C diffusion along the Σ11 (332)[1-10] symmetric tilt grain boundary in bcc Mo | DFT (PBEsol) (remark: the same calculation in r2SCAN missed its lab check) | E_seg relative to the most stable bulk Mo site (negative = bound): -2.15 eV